DFT results

We ran a collision-limit estimate on ωB97M-V//PBE0-D3(BJ) on the gas-phase reaction Co(CO)3(NO) → Co(CO)2(NO) + CO (remark: not checked against measurements; the functionals disagree widely; spin-contaminated) and found that its log10 of an upper bound on the high-pressure rate constant in s⁻¹ at 200 °C is 5.8, its log10 of an upper bound on the high-pressure rate constant in s⁻¹ at 300 °C is 8.1 and its log10 of an upper bound on the high-pressure rate constant in s⁻¹ at 400 °C is 9.6.
When the gas-phase reaction ZrCl2(OH)2 → ZrCl(OH)2 + Cl is calculated with a collision-limit estimate on ωB97M-V//PBE0-D3(BJ) (remark: not checked against measurements), the log10 of an upper bound on the high-pressure rate constant in s⁻¹ at 200 °C is -37.5, the log10 of an upper bound on the high-pressure rate constant in s⁻¹ at 300 °C is -28.1 and the log10 of an upper bound on the high-pressure rate constant in s⁻¹ at 400 °C is -21.5.